| Crystal | System | Functional | Remark | Result |
|---|---|---|---|---|
| RhCl(CO)₂(ads) → Rh(CO)₂(ads) + Cl(ads) on Rh(111) at a B precoverage of 23.8 nm⁻² | A = 1.01 nm² | harmonic transition-state theory on rev-vdW-DF2 | this method missed its lab check on clean surfaces' barriers; the surface itself rearranges; an adsorbed state may be short-lived; it may split as it lands; the layer has a lower arrangement that the search missed; the barrier may be too high, as the path starts above the reactants' lowest state; the saddle has no imaginary mode on a rigid slab; the layer rearranges into a lower form than its reference; may be too fast, as any rise to the separated fragments isn't counted | log10 of the forward rate constant in s⁻¹ (200 °C) 8.1; log10 of the forward rate constant in s⁻¹ (300 °C) 8.8; log10 of the forward rate constant in s⁻¹ (400 °C) 9.4 |
| the reaction Si(CH3)(OC(CH3)(CHC(CH3)(O)))* → acac* + SiCH3* on Mo(110) | acac: acetylacetonate | harmonic transition-state theory on r²SCAN+rVV10//rev-vdW-DF2 | the same calculation in rev-vdW-DF2 missed its lab check on barriers | log10 of the forward rate constant in s⁻¹ (200 °C) 12.3; log10 of the forward rate constant in s⁻¹ (300 °C) 12.4; log10 of the forward rate constant in s⁻¹ (400 °C) 12.5; log10 of the backward rate constant in s⁻¹ (300 °C, per site at unit coverages) 4.3 |
| Ru(CH₂CHCHCH₂)(CO)₃* + O* -> Ru(CH₂CHCHCH₂)(CO)₂* + CO₂* on Ru (0001) | - | harmonic transition-state theory on rev-vdW-DF2 | this method missed its lab check on barriers; the saddle is only one stage's, and another may be higher; DFT didn't follow the whole path | log10 of the forward rate constant in s⁻¹ (200 °C, per site at unit coverages) -10.6; log10 of the forward rate constant in s⁻¹ (300 °C, per site at unit coverages) -6.3; log10 of the forward rate constant in s⁻¹ (400 °C, per site at unit coverages) -3.4; log10 of the backward rate constant in s⁻¹ (300 °C, per site at unit coverages) 6.8 |
| dissociation of adsorbed CH₃CC(O)CCHCHC into adsorbed CH₂CC(O)CCHCHC and H on Ir(111) | - | harmonic transition-state theory on RPBE//rev-vdW-DF2 | - | log10 of the forward rate constant in s⁻¹ (200 °C) 10.8; log10 of the forward rate constant in s⁻¹ (300 °C) 11.3; log10 of the forward rate constant in s⁻¹ (400 °C) 11.6; log10 of the backward rate constant in s⁻¹ (300 °C, per site at unit coverages) 7.7 |
| the reaction SiH3CH3* → CH3* + SiH3* on Si-terminated Mo3Si(110) | - | harmonic transition-state theory on RPBE//rev-vdW-DF2 | - | log10 of the forward rate constant in s⁻¹ (200 °C) 2.2; log10 of the forward rate constant in s⁻¹ (300 °C) 3.9; log10 of the forward rate constant in s⁻¹ (400 °C) 5.2; log10 of the backward rate constant in s⁻¹ (300 °C, per site at unit coverages) 4.9; log10 of the reaction probability per collision from the gas (300 °C) -6.6 |
| reaction cyclo[CH(SiH2)CHCHCHCH]* → cyclo[CH(SiH)CHCHCHCH]* + H* on Si-terminated hexagonal MoSi2(10-11) | - | harmonic transition-state theory on rev-vdW-DF2 | this method missed its lab check on barriers | log10 of the forward rate constant in s⁻¹ (200 °C) 13.0; log10 of the forward rate constant in s⁻¹ (300 °C) 13.1; log10 of the forward rate constant in s⁻¹ (400 °C) 13.1; log10 of the backward rate constant in s⁻¹ (300 °C, per site at unit coverages) 8.6 |
| CH₃C(O)CHO* + O* -> CH₃C(O)CO* + OH* on Cu (111) | - | harmonic transition-state theory on RPBE//rev-vdW-DF2 | - | log10 of the forward rate constant in s⁻¹ (200 °C, per site at unit coverages) 5.3; log10 of the forward rate constant in s⁻¹ (300 °C, per site at unit coverages) 6.9; log10 of the forward rate constant in s⁻¹ (400 °C, per site at unit coverages) 8.0; log10 of the backward rate constant in s⁻¹ (300 °C, per site at unit coverages) 3.4 |
| the reaction SiCl2F* → SiClF* + Cl* on Ni/Si-terminated NiSi(010) (axes b < a < c) | - | harmonic transition-state theory on r²SCAN+rVV10//rev-vdW-DF2 | the same calculation in rev-vdW-DF2 missed its lab check on barriers | log10 of the forward rate constant in s⁻¹ (200 °C) 11.5; log10 of the forward rate constant in s⁻¹ (300 °C) 11.6; log10 of the forward rate constant in s⁻¹ (400 °C) 11.7; log10 of the backward rate constant in s⁻¹ (300 °C, per site at unit coverages) 4.8 |
| reaction HCl* → Cl* + H* on Si-terminated CoSi2(111) precovered with 16.1 Si per nm² | A = 1.12 nm² | harmonic transition-state theory on RPBE//rev-vdW-DF2 | - | log10 of the forward rate constant in s⁻¹ (200 °C) 8.4; log10 of the forward rate constant in s⁻¹ (300 °C) 9.0; log10 of the forward rate constant in s⁻¹ (400 °C) 9.4; log10 of the backward rate constant in s⁻¹ (300 °C, per site at unit coverages) -1.1; log10 of the reaction probability per collision from the gas (300 °C) -5.7 |
| the reaction HN(CH3)2* → N(CH3)2* + H* on Al-terminated θ-CuAl2(001) | - | harmonic transition-state theory on RPBE//rev-vdW-DF2 | - | log10 of the forward rate constant in s⁻¹ (200 °C) 4.9; log10 of the forward rate constant in s⁻¹ (300 °C) 6.4; log10 of the forward rate constant in s⁻¹ (400 °C) 7.4; log10 of the backward rate constant in s⁻¹ (300 °C, per site at unit coverages) 6.5; log10 of the reaction probability per collision from the gas (300 °C) -6.4 |
| CHC* → C2* + H* step on the Al-terminated γ-TiAl(110) slab | - | harmonic transition-state theory on RPBE//rev-vdW-DF2 | - | log10 of the forward rate constant in s⁻¹ (200 °C) -0.1; log10 of the forward rate constant in s⁻¹ (300 °C) 2.3; log10 of the forward rate constant in s⁻¹ (400 °C) 3.9; log10 of the backward rate constant in s⁻¹ (300 °C, per site at unit coverages) 4.3 |
| breakdown of CHCHC already adsorbed on nickel (111) into CHC* and CH* | - | harmonic transition-state theory on r²SCAN+rVV10//rev-vdW-DF2 | the same calculation in rev-vdW-DF2 missed its lab check on barriers | log10 of the forward rate constant in s⁻¹ (200 °C) 4.2; log10 of the forward rate constant in s⁻¹ (300 °C) 5.8; log10 of the forward rate constant in s⁻¹ (400 °C) 6.9; log10 of the backward rate constant in s⁻¹ (300 °C, per site at unit coverages) 4.6 |